r2SCAN predicts that SiO2 (silica) in Ibam, #72 has a magnetic moment per atom of 0.00 μB/atom.

r2SCAN predicts that CaMgZn2O4 in Cmmm, #65 has a magnetic moment per atom of 0.00 μB/atom.

r2SCAN gives Ta3O7F in Cmmm, #65 a magnetic moment per atom of 0.00 μB/atom.

r2SCAN gives Pb4Sn2Ta2O13 in C2221, #20 a magnetic moment per atom of 0.00 μB/atom.

r2SCAN predicts that ScNb2CN2 in P-3m1, #164 has a magnetic moment per atom of 0.00 μB/atom.

PBEsol gives Mg2CoB6 in Pmma, #51 a magnetic moment per atom of 0.00 μB/atom.

r2SCAN gives Re3CN in P63mc, #186 a magnetic moment per atom of 0.00 μB/atom.

r2SCAN+rVV10 predicts that W4Al3B4 in Immm, #71 has a magnetic moment per atom of 0.00 μB/atom.

r2SCAN predicts that Mg2PN3 in Cmc21 has a magnetic moment per atom of 0.00 μB/atom.

r2SCAN gives Ti3O4F in Immm, #71 (remark: the magnetic order is undecided) a magnetic moment per atom of 0.11 μB/atom.

HSE06 predicts that LaSc3Te6 in C2/m, #12 has a magnetic moment per atom of 0.00 μB/atom.

r2SCAN+rVV10 predicts that CsRbHfO3 in Pnma has a magnetic moment per atom of 0.00 μB/atom.

r2SCAN predicts that Pd2Cu5Be5 in P-3m1, #164 has a magnetic moment per atom of 0.00 μB/atom.

r2SCAN+rVV10 gives Pt3Ge2Te in Pnma, #62 a magnetic moment per atom of 0.00 μB/atom.

r2SCAN+U gives Pb2TiVO6 in Pmm2, #25 a magnetic moment per atom of 0.00 μB/atom.

HSE06+D3 predicts that CuScTe2 in I-42d has a magnetic moment per atom of 0.00 μB/atom.

r2SCAN gives Na7CN2 in P4/mmm, #123 a magnetic moment per atom of 0.00 μB/atom.

r2SCAN+rVV10 predicts that CuCrS2 in P63mc has a magnetic moment per atom of 0.00 μB/atom.

r2SCAN gives Sr4Ti3TaO12 in Im-3m a magnetic moment per atom of 0.00 μB/atom.

r2SCAN predicts that Mo2O3(PO4)2 in Fmm2, #42 has a magnetic moment per atom of 0.00 μB/atom.

r2SCAN gives half-Heusler MnNiSb a magnetic moment per atom of 1.35 μB/atom. When MnNiSb (F-43m) is measured, the saturation moment per atom is 1.3 μB (C1b).

r2SCAN predicts that Fe7Co2 in P-3m1 has a magnetic moment per atom of 2.45 μB/atom.

r2SCAN gives Li3MgGe5 in Amm2, #38 a magnetic moment per atom of 0.00 μB/atom.

r2SCAN predicts that SnB12Cl12 in R3, #146 has a magnetic moment per atom of 0.00 μB/atom.